First-principles data

According to ωB97X-D3(BJ), MoI4 + H2O → MoH(OH)I4 (gas phase, oxidative addition) has a Hirshfeld (stockholder) charge of molybdenum in the product of 0.48 e.